With r2SCAN, we obtain for YGaAlN3 (space group P63mc) an electron band mass of 0.24 m_e.

With PBEsol, we obtain for YAlSi2O7 (space group C2) an electron band mass of 0.48 m_e.

Calculations on Mg2Zn3S2SeTe2 (space group Cm) with r2SCAN yield an electron band mass of 0.19 m_e.

Calculations on RbMgP3O6 (space group R3) with PBEsol+D3 yield an electron band mass of 1.34 m_e.

Calculations on Zn2SeTe (space group P3m1) with LDA yield an electron band mass of 0.09 m_e.

Calculations on CaIn2PbBr6 (space group R3) with r2SCAN yield an electron band mass of 1.16 m_e.

Calculations on Cd8S5Te3 (space group P3m1) with EV93 yield an electron band mass of 0.16 m_e.

With PBEsol, we obtain for Au2Ga2Se3Te (space group C2) (remark: doubtful: the gap is so narrow that the bands may be inverted) an electron band mass of 0.04 m_e.

Calculations on Mg2BeTe3 (space group Cc) with HSEsol+SOC yield an electron band mass of 0.36 m_e.

Calculations on Na2YScSe2S2 (space group P2/m) with HSE06 (remark: doubtful) yield an electron band mass of 0.58 m_e.

With PBEsol, we obtain for CsRb3AuI2Cl (space group Pm) (remark: doubtful) an electron band mass of 0.75 m_e.

Calculations on Cs2MgI4 (space group I4/mmm) with LDA yield an electron band mass of 0.40 m_e.